α-quartz SiO2 in P3221, interstitial Ir, charge +2, spin 1/2, about C1 symmetry | DD-PBE0 on HSE06 geometries | N↑ − N↓ summed over all Ir atoms 0.87 electrons | N↑ − N↓ summed over all O atoms 0.12 electrons | N↑ − N↓ summed over all Si atoms 0.00 electrons